Calculated properties

Q: What does r2SCAN give for In2Ge2Ga2Te3Se3 (space group Amm2) (remark: doubtful: the cell and its end members may not have kept one structure)?
A: The mixing energy relative to InGeGaTe<sub>3</sub> and InGeGaSe<sub>3</sub> in the I4mm structure is 14.45 meV per atom.